DFT results

1. Au2Cu2SnSb [No. 107], (001) plane strained biaxially by -2%: HSE06 calculated energy band gap 0.00 eV
2. Cs2TeCl4I2 [No. 139], 3 GPa: DD-RSH-CAM calculated energy band gap 2.48 eV